DFT results

Q: What does transition-state theory on ωB97M-V//PBE0-D3(BJ) give for the gas-phase reaction Si(OMe)4 + HF → SiF(OMe)3 + MeOH (remark: not checked against measurements; the barrier from the reactants' complex may be much higher)?
A: The log10 of the rate per molecule in s⁻¹ under 100 Pa of the co-reactant (200 °C) is -3.4, the log10 of the rate per molecule in s⁻¹ under 100 Pa of the co-reactant (300 °C) is -2.3 and the log10 of the rate per molecule in s⁻¹ under 100 Pa of the co-reactant (400 °C) is -1.6.